Computed values

## PbTiO₃ (lead(II) titanate) (space group R3̄)
HSE06 results
net magnetization: 0.00 μ_B/atom

## ZnIn₂As₂Te (space group P3m1)
r2SCAN+rVV10 results
net magnetization: 0.00 μ_B/atom

## ZrAsP (space group P4/nmm)
r2SCAN results
net magnetization: 0.00 μ_B/atom

## Pr₆Dy₉H₄O₁₅F₁₁ (space group Amm2)
r2SCAN results
remark: 4f moments left out
net magnetization: 0.00 μ_B/atom

## CsCl-type LaCd (space group Pm-3m)
r2SCAN results
net magnetization: 0.23 μ_B/atom

## Ta₉S₁₆ (space group P6₃mc)
r2SCAN+rVV10 results
net magnetization: 0.00 μ_B/atom

## CrTe₁₆S₇O₅₆ (space group Pm)
r2SCAN+rVV10 results
net magnetization: 0.00 μ_B/atom

## SrTm2O4 (space group Cmcm)
r2SCAN results
remark: 4f moments left out
net magnetization: 0.00 μ_B/atom

## CsNi₄P₃ (space group P4/mmm)
r2SCAN results
net magnetization: 0.00 μ_B/atom

## Li₄BaCa₂Si₂N₆ (space group C2/m)
r2SCAN results
net magnetization: 0.00 μ_B/atom

## CaZn3As3 (space group P63mc)
r2SCAN results
net magnetization: 0.00 μ_B/atom

## Ba₃Sr₉Bi₄Br₁₂ (space group R3̄m)
HSE06 results
net magnetization: 0.00 μ_B/atom

## Zn₂InAsTe₂ (space group Imm2)
r2SCAN+rVV10 results
net magnetization: 0.00 μ_B/atom

## CaTi₂O₅ (space group Pnma)
r2SCAN results
net magnetization: 0.00 μ_B/atom

## Sr3AgAsTe2 (space group P63/mmc)
r2SCAN+rVV10 results
net magnetization: 0.00 μ_B/atom

## KAl₃Ge (space group P4/nmm)
r2SCAN+rVV10 results
net magnetization: 0.00 μ_B/atom

## W₉TeO₃₀ (space group Pmma)
HSE06 results
net magnetization: 0.00 μ_B/atom

## Zn₃WO₆ (space group R3)
r2SCAN+rVV10 results
net magnetization: 0.00 μ_B/atom

## BaPdAl (space group P2₁3)
r2SCAN results
net magnetization: 0.00 μ_B/atom

## Cs₂LiGe₃Sb (space group P2₁3)
r2SCAN results
net magnetization: 0.00 μ_B/atom

## W5Ni2Rh2Ir7 (space group Pm)
r2SCAN results
net magnetization: 0.00 μ_B/atom

## CeThO₄ (space group P3̄m1)
r2SCAN+rVV10 results
net magnetization: 0.00 μ_B/atom

## Sc2CO (space group I41/amd)
r2SCAN results
net magnetization: 0.00 μ_B/atom

## LiCdAlTe₃ (space group C222₁)
r2SCAN+rVV10 results
net magnetization: 0.00 μ_B/atom